First-principles data

AlAs (aluminum arsenide); GLLB-SC; m_e* 0.33 m0 [lab value: electron mass = 0.71 m_e (low temperature)]
HfGeO₄ (hafnium germanate) (space group No. 65); DFT-PBEsol; m_e* 0.33 m0
GeBi₃SbS₇ (space group No. 156); DFT (LDA); m_e* 0.23 m0
ZrGeTe₄ (space group No. 36); DFT (r2SCAN); m_e* 0.37 m0
BiInSe2Te (space group R3m); DFT-PBEsol; m_e* 0.18 m0
ordered Zn₀.₇₅Hg₀.₂₅S (space group No. 156); DFT (r2SCAN); m_e* 0.17 m0
LuAgS₂ (space group No. 166), on the lattice of KLuS2; DFT-PBEsol; m_e* 0.18 m0
w-BN (space group P63mc), -2.4% uniaxial strain along [1-100]; GFN1-xTB (tight binding); m_e* 0.94 m0
NiK₂As₂ (space group No. 63), +2.4% biaxial strain in the (100) plane; DFT (LDA) (remark: doubtful: the gap is so narrow that the bands may be inverted); m_e* 0.22 m0
Ge₅Si (space group No. 44), +1.5% biaxial strain in the (001) plane, other dimensions held; DFT (LDA) (remark: doubtful); m_e* 0.12 m0
ordered Cd₀.₂Zn₀.₈S₀.₈Se₀.₂ (space group No. 160); DFT-PBE (remark: doubtful: the differences between the cells may be largely numerical noise or rounding); m_e* 0.13 m0
Ga₂InScO₆ (space group No. 146), -1.5% biaxial strain in the (0001) plane; DFT-PBE; m_e* 0.31 m0